formula & space group & case & theory & remark & result \\
\hline
a-Si$_{3}$N$_{4}$ with mixed NH$_{2}$/NH termination (restructured, HCl uptake of 1.7 molecules nm⁻²) & - & in-plane supercell area: 1.16 nm2 & r2SCAN+rVV10 & a rebuilt layer, which a real surface needn't reach; from a provisional projection; one patch of a glass that a learned potential made & ICOHP before modification, averaged over the intact back bonds between N and lifted surface Si bound to 1 added Cl -8.31 eV; mean ICOHP of unbroken Si–N backbonds after surface modification (lifted surface Si bound to 1 added Cl) -8.08 eV \\
rutile TiO$_{2}$ with 1 Ti replaced by Ge in a supercell of 8 formula units & - & film orientation: (001), biaxial strain: -2%, space group: C2/m, axes: ideal rutile cell with a ≤ b & DFT-LDA & the same calculation in PBEsol on the r2SCAN+rVV10 structure missed its lab check & electronic dielectric constant along a 7.12; high-frequency dielectric constant along b 7.12; ε^∞_cc 8.15 \\
Nb on free-standing 1L h-BN with an H-passivated single-ring hexavacancy, one H on each of its 6 edge atoms & - & at the saddle point for penetration through the sheet & r2SCAN+rVV10 & - & ΔE$_{def}$(sheet) 2.77 eV \\
rhombohedral yttrium oxide fluoride & R$\bar{3}$m & C-on-O substitution (C$_{O}$) & r2SCAN with HSE06 band edges & the host's gap may be too narrow & transition level ε(-1/-2) measured from the VBM 4.29 eV; transition level ε(-1/-2) measured down from the CBM 2.35 eV \\
amorphous MoO$_{3}$, OH coverage 4.1 nm⁻² (native MoOx model) & - & reaction pyridine → C5H5N(H)* (in which the surface's O-H bond parts, with what it took from the surface in brackets), 1.46 nm² periodic slab model & r2SCAN+rVV10 & one patch of a glass that a learned potential made; other bonds change too & length of the N-H bond created by the reaction, measured in the product 1.03 Å \\
rhombohedral aluminium trifluoride & - & Ru interstitial (Ru$_{i}$) & r²SCAN & - & net atomic charge of Ru from Bader analysis, defect charge state +2 1.27 e; net atomic charge of Ru from Bader analysis, defect charge state +1 0.85 e; net atomic charge of Ru from Bader analysis, defect charge state 0 0.02 e; net atomic charge of Ru from Bader analysis, defect charge state -1 -0.56 e; net atomic charge of Ru from Bader analysis, defect charge state -2 -1.21 e \\
amorphous InGaZnO4 of low density (4.75 g/cm³) & - & O atom (bonded to 1 In and 2 Ga; 2.95 Å from the defect) at an O vacancy holding one H (charge -1; as H on metal; the missing O was bonded to 2 In and 1 Ga; nearest metals Ga at 1.7 Å, In at 2.6 Å, Ga at 3.2 Å, Zn at 3.3 Å and In at 3.5 Å) & r²SCAN & not checked against measurements; a learned potential made the glass; it may ionize in a larger cell; metals trap two of the electrons, and in HSE06 such forms are almost never as stable as charge +1; without the cell's charged background, about 0.2 eV higher per unit of positive charge; with the core hole its sign may differ & O 1s XPS binding energy shift (initial-state approximation) referenced to the mean of all O sites in the defect-free film -0.03 eV; initial-state O 1s core-level binding energy shift relative to the same atom in the defect-free structure -0.17 eV \\
monoclinic (P21/c) HfO2 with N on 3.12% of the anion sites and compensating vacancies on 1.56% of the O sites & - & clamped to the polar phase's (111) plane at 0% biaxial strain, in its own lowest orientation, Hf32O61N2 cell & r²SCAN & not checked against measurements; the monoclinic phase is strongly distorted & shortest lattice parameter of the pseudocubic cell 5.066 Å; b$_{pc}$ (a$_{pc}$ ≤ b$_{pc}$ ≤ c$_{pc}$) 5.174 Å; length of the longest pseudocubic cell edge 5.399 Å \\
bare TiN(100) & - & reaction Ru(dmbd)(CO)3 → Ru(CO)3* + dmbd* (Ru(dmbd)(CO)3 = tricarbonyl(2,3-dimethylbutadiene)ruthenium) at a full inhibitor layer of butylphosphonic acid (bound by BuPO3H2 → PC4H10O3* + ½ H2; 5.6 per nm²), 1.78 nm² cell, gas at 10 Pa & transition-state theory on r2SCAN+rVV10 & not checked against measurements; a structure isn't fully relaxed; a surface atom is drawn up, over an unknown barrier; from a constrained structure, not a true saddle; its electronic state is in doubt; the final products' energy is unknown; the inhibitors move aside, over an unknown barrier; with estimated vibrations & lg(r$_{net}$ / s⁻¹) per site, competing pathways excluded, T = 150 °C -112.0; lg(r$_{net}$ / s⁻¹) per site, competing pathways excluded, T = 250 °C -91.3; lg(r$_{net}$ / s⁻¹) per site, competing pathways excluded, T = 350 °C -77.2 \\
orthorhombic YNiGe$_{3}$ & Cmmm & crystal structure from r2SCAN, cell edges a, c, b in order of increasing length & LAK + Boltzmann transport with a constant relaxation time & the same calculation in r2SCAN missed its lab check on Hall coefficients for a constant mean free path; a component's sign depends on the scattering that is assumed; so anisotropic that a polycrystal's value can lie far from the mean & low-field ordinary Hall constant at 295 K for a field applied along the a direction (positive if hole-like) 1.38 ×10⁻¹⁰ m³/C; ordinary low-field Hall coefficient R$_{H}$ for B ∥ b at 295 K (negative for electrons) 2.72 ×10⁻¹⁰ m³/C; normal Hall coefficient at 295 K in a weak magnetic field parallel to c (negative for n-type conduction) 0.720 ×10⁻¹⁰ m³/C; ordinary Hall coefficient R$_{0}$ in the weak-field limit at 295 K, averaged over directions (negative for electron-like carriers) 1.61 ×10⁻¹⁰ m³/C \\
M-phase (P21/c) HfO$_{2}$ ($\bar{1}$01) film with 8 layers of metal ions and vacuum on both sides & - & double-sided NH$_{3}$ adsorption, 1 per side per 35 Å² cell & r2SCAN+rVV10 & not checked against measurements; sensitive to the arrangement of H & bond length averaged over cation layer 7 counting inward from the surface with the higher vacuum level E$_{vac}$ 2.123 Å; bond length averaged over cation layer 8 counting inward from the surface with the higher vacuum level E$_{vac}$ 2.111 Å \\
freestanding (110)-oriented tetragonal Hf$_{0.5}$Zr$_{0.5}$O$_{2}$ (P42/nmc) thin film with a thickness of 6 cation layers & - & indexing cell: 3.6 × 3.6 × 5.2 Å, cation order: alternating Hf/Zr planes, HF coverage: 1 per 26 Å² cell on each face & r2SCAN+rVV10 & the same calculation in HSE06 missed its lab check; it may have no barrier to the lower form; sensitive to the arrangement of H; only metastable; the k-mesh can miss a band edge & IE from the bulk valence band edge (two-face mean) 8.14 eV \\
gas-phase negative ion formation via e⁻ + RuCl3(NH2) → RuCl2(NH2) + Cl⁻ & - & - & ωB97M-V//ωB97X-D3(BJ) & not checked against measurements & minimum energy thermochemically required for the reaction at 0 K -1.01 eV \\
the transition state of the gas-phase abstraction In(CH3)3 + Cl → In(CH2)(CH3)2 + HCl & - & doublet path & ωB97X-D3(BJ) & - & breaking C–H bond length 1.81 Å; Mayer bond order of the scissile carbon–hydrogen bond 0.18; length of the forming Cl–H bond 1.35 Å; Mayer bond order between the bond-forming Cl and H atoms 0.79 \\
aqueous acid–base equilibrium [CrO$_{2}$F(OH)] ⇌ H⁺ + [CrO$_{3}$F]⁻ & - & - & DLPNO-CCSD(T)/CBS//B3LYP-D4 plus ωB97M-V/SMD solvation with no outer waters and a literature proton hydration energy & the same calculation in ωB97M-V/SMD missed its lab check; the method's mean absolute error on like measurements is 4.4 log units; a large T1 diagnostic & −log K$_{a}$ at 25 °C -8.5 \\
wurtzite GaN with Sb on 4.17% of the cation sites & - & stress-free, one quasi-random Ga46Sb2N48 cell, single domain & GGA-PBEsol & the same calculation in r2SCAN+rVV10 missed its lab check & piezoelectric strain constant d$_{31}$ -1.0 pm/V; piezoelectric strain constant d$_{15}$ -2.8 pm/V \\